r²SCAN+rVV10 run on Ba2BiCl [R-3m] finished: hull distance = 96 meV per atom, atomization energy per atom = 3.91 eV per atom, D_calc = 5.45 g/cc, formation enthalpy with spin-orbit coupling = -1.829 eV per atom
r²SCAN run on CaRhPtGa2 [I-4m2] finished: CIELAB lightness L* = 81, a* = -2, colour coordinate b* = 6, chroma (C*_ab) = 7
r²SCAN run on YRhTeO6 [P-31c] finished: rigidity modulus = 74.3 GPa, Young's modulus E = 194 GPa, Poisson's coefficient ν = 0.30, D_calc = 6.11 g/cc, bulk modulus = 157 GPa, universal anisotropic index = 0.42
r²SCAN run on Rh2HfAl [I4/mmm] finished: rhodium electric field gradient (V_zz) = 0.81 ×10²¹ V/m², EFG asymmetry (Rh) = 0.00, hafnium electric field gradient (V_zz) = -1.07 ×10²¹ V/m², EFG asymmetry (Hf) = 0.00, modulus of the hafnium nuclear quadrupole coupling e²Qq/h = 87.5 MHz, highest nuclear quadrupole resonance frequency of hafnium = 18.7 MHz